| crystal | space group | case | method | result |
|---|---|---|---|---|
| CaAgSb | Pnma | +1% biaxial strain in the (001) plane | r²SCAN+D4+SOC | energy difference ΔE with respect to the unstrained lattice 1.384 meV/atom; average in-plane stress (σxx + σyy)/2 (tensile > 0) 0.876 GPa |
| Sc3AlN4 | P2/m | +1.5% biaxial strain in the (100) plane | GGA-PBEsol | energy difference ΔE with respect to the unstrained lattice 6.544 meV/atom; average in-plane stress (σxx + σyy)/2 (tensile > 0) 6.647 GPa |
| AlIn2Se3 | P1 | +3.6% uniaxial strain along [010], other dimensions held | rev-vdW-DF2 | energy difference ΔE with respect to the unstrained lattice 7.257 meV/atom; stress along the uniaxial loading direction (positive for tension) 2.266 GPa |
| Sc2H2FBr3 | P3m1 | +4.5% shear strain between [11-20] and [0001] | BEEF-vdW | energy difference ΔE with respect to the unstrained lattice 0.386 meV/atom; tangential stress 0.149 GPa |
| VHfCN | R3m | -0.75% uniaxial strain along [1-100] | PET-MAD-S 1.6 (machine-learned potential) | energy difference ΔE with respect to the unstrained lattice 0.697 meV/atom; stress along the uniaxial loading direction (positive for tension) -2.864 GPa |
| SrRuTeO6 | P312 | -2.25% biaxial strain in the (0001) plane, other dimensions held | MACE-MPA-0+D3(BJ) (machine-learned potential) | energy difference ΔE with respect to the unstrained lattice 13.19 meV/atom; average in-plane stress (σxx + σyy)/2 (tensile > 0) -6.864 GPa |
| Nb2Co3Al3 | P4mm | +1.5% uniaxial strain along [110] | PET-MAD-S 1.6 (machine-learned potential) | energy difference ΔE with respect to the unstrained lattice 2.619 meV/atom; stress along the uniaxial loading direction (positive for tension) 3.990 GPa |
| In4GaAlN6 | P3 | +1.5% shear strain between [11-20] and [1-100] | CHGNet 0.3.0 (machine-learned potential) | energy difference ΔE with respect to the unstrained lattice 0.357 meV/atom; tangential stress 0.541 GPa |
| ZrPd6Ga | Amm2 | +1.5% biaxial strain in the (001) plane, other dimensions held | PET-OMAD-S (machine-learned potential) | energy difference ΔE with respect to the unstrained lattice 8.223 meV/atom; average in-plane stress (σxx + σyy)/2 (tensile > 0) 5.573 GPa |
| TiMnO4 | P21/c | +2% biaxial strain in the (001) plane, other dimensions held | SevenNet-0 (machine-learned potential) | energy difference ΔE with respect to the unstrained lattice 9.071 meV/atom; average in-plane stress (σxx + σyy)/2 (tensile > 0) 6.629 GPa |
| dibarium trisilicate | P21 | -1.5% biaxial strain in the (001) plane | r²SCAN+D3(BJ)-ATM | energy difference ΔE with respect to the unstrained lattice 2.412 meV/atom; average in-plane stress (σxx + σyy)/2 (tensile > 0) -1.682 GPa |
| NaSrRhF6 | P312 | +1.6% biaxial strain in the (0001) plane | r²SCAN | energy difference ΔE with respect to the unstrained lattice 1.260 meV/atom; average in-plane stress (σxx + σyy)/2 (tensile > 0) 0.937 GPa |
| SrCu2Se4 | I41/a | +1.2% biaxial strain in the (001) plane | optPBE-vdW | energy difference ΔE with respect to the unstrained lattice 1.137 meV/atom; average in-plane stress (σxx + σyy)/2 (tensile > 0) 0.618 GPa |
| Ti5Co2 | C2/c | +2% uniaxial strain along [010] | GGA-PBEsol | energy difference ΔE with respect to the unstrained lattice 1.608 meV/atom; stress along the uniaxial loading direction (positive for tension) 1.324 GPa |
| YNiSb | F-43m | +1.6% biaxial strain in the (001) plane, other dimensions held | GGA-PBEsol | energy difference ΔE with respect to the unstrained lattice 7.212 meV/atom |
| Pu2Co | P-62m | +3.6% biaxial strain in the (0001) plane | CHGNet 0.3.0 (machine-learned potential) | energy difference ΔE with respect to the unstrained lattice 8.572 meV/atom; average in-plane stress (σxx + σyy)/2 (tensile > 0) 1.054 GPa |